At the HSE06+D3(BJ)//r²SCAN+rVV10 level, Re 2-mer on Si(111) with a complete CH₃ termination of one CH₃ on every top Si atom (most stable cluster geometry obtained, surface reaction not included) (remark: the same calculation in r2SCAN+rVV10 missed its lab check; rests on an intact structure that is metastable against reacting with the surface) shows a −E_form per atom of the adsorbed cluster, relative to isolated adatoms (positive = stable) of 1.10 eV, a single-atom removal energy, referenced to an isolated adatom on the surface of 2.20 eV and a cluster binding energy per atom with respect to atoms in vacuum (> 0 if bound) of 1.40 eV.